Simulation summary

Calculations on the gas-phase dissociative ionization e⁻ + GaCl2(OSiMe3) → GaCl(OSiMe3) + Cl⁺ + 2 e⁻ with PBE0-D3(BJ)//ωB97X-D3(BJ) (remark: not checked against measurements) yield a thermodynamic energy threshold E$_{thr}$ at 0 K of 17.14 eV.

With PBE0-D3(BJ)//ωB97X-D3(BJ), we obtain for the gas-phase ion-pair formation e⁻ + tBuBr → tBu⁺ + Br⁻ + e⁻ (parent molecule: tert-butyl bromide) (remark: not checked against measurements) a thermodynamic energy threshold E$_{thr}$ at 0 K of 6.33 eV.

Calculations on the gas-phase EI fragmentation C$_2$F$_3$ + e⁻ → [C$_2$F$_2$]⁺ + F + 2e⁻ (parent molecule: trifluorovinyl radical) with PBE0-D3(BJ)//ωB97X-D3(BJ) (remark: not checked against measurements) yield a thermodynamic energy threshold E$_{thr}$ at 0 K of 14.14 eV.

Calculations on the gas-phase dissociative ionization e⁻ + InMe(NH3) → In(NH3) + CH3⁺ + 2 e⁻ with PBE0-D3(BJ)//ωB97X-D3(BJ) (remark: not checked against measurements) yield a thermodynamic energy threshold E$_{thr}$ at 0 K of 12.17 eV.

With PBE0-D3(BJ)//ωB97X-D3(BJ), we obtain for the gas-phase ion-pair formation e⁻ + ZnF(acac) → Zn(acac)⁺ + F⁻ + e⁻ (acac: acetylacetonato) (remark: not checked against measurements) a thermodynamic energy threshold E$_{thr}$ at 0 K of 8.77 eV.

Calculations on the gas-phase dissociative electron attachment e⁻ + SiFClI → SiFI + Cl⁻ with r²SCAN-D4//ωB97X-D3(BJ) (remark: not checked against measurements) yield a thermodynamic energy threshold E$_{thr}$ at 0 K of -0.43 eV.

Calculations on the gas-phase DEA reaction NiCl(NH$_2$) + e⁻ → Ni(NH$_2$) + Cl⁻ with PBE0-D3(BJ)//ωB97X-D3(BJ) (remark: not checked against measurements) yield a thermodynamic energy threshold E$_{thr}$ at 0 K of 0.76 eV.

With CCSD(T)//ωB97X-D3(BJ), we obtain for the gas-phase dissociative ionization e⁻ + RhMeF2 → RhMeF⁺ + F + 2 e⁻ (remark: not checked against measurements) a thermodynamic energy threshold E$_{thr}$ at 0 K of 13.02 eV.

Calculations on the gas-phase dissociative electron attachment e⁻ + AlH2(NH3) → AlH(NH3) + H⁻ with ωB97M-V//ωB97X-D3(BJ) (remark: not checked against measurements) yield a thermodynamic energy threshold E$_{thr}$ at 0 K of 1.60 eV.

Calculations on the RuCl3 + H⁻ channel of DEA to gaseous RuHCl3 with ωB97M-V//ωB97X-D3(BJ) (remark: not checked against measurements; a ground state's spin is unsure) yield a thermodynamic energy threshold E$_{thr}$ at 0 K of 1.57 eV.

Calculations on the electron-induced dipolar dissociation of gaseous GeH$_3$(OH) into H⁻ and GeH$_2$(OH)⁺ with CCSD(T)//ωB97X-D3(BJ) (remark: not checked against measurements) yield a thermodynamic energy threshold E$_{thr}$ at 0 K of 10.33 eV.

Calculations on the gas-phase dissociative electron attachment e⁻ + SiH2Et → SiHEt + H⁻ with r²SCAN-D4//ωB97X-D3(BJ) (remark: not checked against measurements) yield a thermodynamic energy threshold E$_{thr}$ at 0 K of 2.41 eV.

With r²SCAN-D4//ωB97X-D3(BJ), we obtain for the gas-phase dipolar dissociation e⁻ + Al(SiH$_3$) → Al⁺ + SiH$_3$⁻ + e⁻ (remark: not checked against measurements) a thermodynamic energy threshold E$_{thr}$ at 0 K of 7.10 eV.

With B2GP-PLYP-D3(BJ)//ωB97X-D3(BJ), we obtain for the gas-phase DEA channel C$_2$F$_5$CN + e⁻ → CF$_2$CN⁻ + CF$_3$ (parent molecule: pentafluoropropionitrile) (remark: not checked against measurements) a thermodynamic energy threshold E$_{thr}$ at 0 K of 1.70 eV.

Calculations on the gas-phase DEA reaction GeF$_2$Br$_2$ + e⁻ → GeFBr$_2$ + F⁻ with PBE0-D3(BJ)//ωB97X-D3(BJ) (remark: not checked against measurements) yield a thermodynamic energy threshold E$_{thr}$ at 0 K of 1.65 eV.

With ωB97M-V//ωB97X-D3(BJ), we obtain for the gas-phase ion-pair formation e⁻ + WCl5(SMe2) → WCl4(SMe2)⁺ + Cl⁻ + e⁻ (remark: not checked against measurements) a thermodynamic energy threshold E$_{thr}$ at 0 K of 6.57 eV.

With r²SCAN-D4//ωB97X-D3(BJ), we obtain for the dissociative (e,2e) reaction of gas-phase InH$_3$(CO) leading to neutral InH$_2$(CO) and the H⁺ ion (remark: not checked against measurements) a thermodynamic energy threshold E$_{thr}$ at 0 K of 16.54 eV.

With B2GP-PLYP-D3(BJ)//ωB97X-D3(BJ), we obtain for the gas-phase dissociative ionization e⁻ + ZrCpBr → ZrCp + Br⁺ + 2 e⁻ (remark: not checked against measurements; a ground state's spin is unsure) a thermodynamic energy threshold E$_{thr}$ at 0 K of 16.82 eV.

Calculations on the gas-phase dissociative electron attachment e⁻ + Ge(SMe)4 → Ge(SMe)3 + SMe⁻ with B2GP-PLYP-D3(BJ)//ωB97X-D3(BJ) (remark: not checked against measurements) yield a thermodynamic energy threshold E$_{thr}$ at 0 K of 1.41 eV.

Calculations on the gas-phase dissociative ionization e⁻ + Mo(NtBu)(NMe2) → Mo(NtBu) + NMe2⁺ + 2 e⁻ with r²SCAN-D4//ωB97X-D3(BJ) (remark: not checked against measurements; a ground state's spin is unsure; the ion is taken intact, though it has a lower isomer) yield a thermodynamic energy threshold E$_{thr}$ at 0 K of 12.42 eV.

Calculations on the gas-phase DEA channel SbH$_2$(SiH$_3$) + e⁻ → SbH$_2$⁻ + SiH$_3$ with r²SCAN-D4//ωB97X-D3(BJ) (remark: not checked against measurements) yield a thermodynamic energy threshold E$_{thr}$ at 0 K of 1.03 eV.

Calculations on the gas-phase dissociative electron attachment e⁻ + Ti(NH2)(NMe2)2 → Ti(NH2)(NMe2)⁻ + NMe2 with PBE0-D3(BJ)//ωB97X-D3(BJ) (remark: not checked against measurements) yield a thermodynamic energy threshold E$_{thr}$ at 0 K of 3.17 eV.

With ωB97M-V//ωB97X-D3(BJ), we obtain for the gas-phase ion-pair formation e⁻ + ZrCl2I → ZrCl2⁺ + I⁻ + e⁻ (remark: not checked against measurements) a thermodynamic energy threshold E$_{thr}$ at 0 K of 7.96 eV.

With CCSD(T)//ωB97X-D3(BJ), we obtain for the gas-phase ion-pair formation e⁻ + CoF(CO)2 → Co(CO)2⁺ + F⁻ + e⁻ (remark: not checked against measurements) a thermodynamic energy threshold E$_{thr}$ at 0 K of 8.30 eV.

With B2GP-PLYP-D3(BJ)//ωB97X-D3(BJ), we obtain for the gas-phase dissociative electron attachment e⁻ + AlH(OSiMe3) → AlH⁻ + OSiMe3 (remark: not checked against measurements) a thermodynamic energy threshold E$_{thr}$ at 0 K of 4.29 eV.

With PBE0-D3(BJ)//ωB97X-D3(BJ), we obtain for the gas-phase ion-pair formation e⁻ + AlEtCl → AlCl⁻ + C2H5⁺ + e⁻ (remark: not checked against measurements) a thermodynamic energy threshold E$_{thr}$ at 0 K of 9.21 eV.

With ωB97M-V//ωB97X-D3(BJ), we obtain for the polar dissociation of an isolated InCl(NH$_2$)$_2$ molecule to InCl(NH$_2$)⁺ and NH$_2$⁻ by electron impact (remark: not checked against measurements) a thermodynamic energy threshold E$_{thr}$ at 0 K of 9.75 eV.

Calculations on the electron-induced dipolar dissociation of gaseous SbOCl into O⁻ and SbCl⁺ with ωB97M-V//ωB97X-D3(BJ) (remark: not checked against measurements) yield a thermodynamic energy threshold E$_{thr}$ at 0 K of 11.22 eV.

With B2GP-PLYP-D3(BJ)//ωB97X-D3(BJ), we obtain for the gas-phase dissociative electron attachment e⁻ + SiF3(SMe) → SiF3⁻ + SMe (remark: not checked against measurements) a thermodynamic energy threshold E$_{thr}$ at 0 K of 1.62 eV.

Calculations on the dissociative (e,2e) reaction of gas-phase AlHI leading to neutral AlH and the I⁺ ion with r²SCAN-D4//ωB97X-D3(BJ) (remark: not checked against measurements) yield a thermodynamic energy threshold E$_{thr}$ at 0 K of 12.94 eV.

Calculations on the dipolar dissociation (DD) channel e⁻ + HCN → [CH]⁻ + N⁺ + e⁻ (gas phase) (parent molecule: hydrogen cyanide) with PBE0-D3(BJ)//ωB97X-D3(BJ) (remark: not checked against measurements) yield a thermodynamic energy threshold E$_{thr}$ at 0 K of 22.92 eV.

With r²SCAN-D4//ωB97X-D3(BJ), we obtain for the polar dissociation of an isolated VO(NH$_2$)$_2$ molecule to VO(NH$_2$)⁺ and NH$_2$⁻ by electron impact (remark: not checked against measurements) a thermodynamic energy threshold E$_{thr}$ at 0 K of 10.93 eV.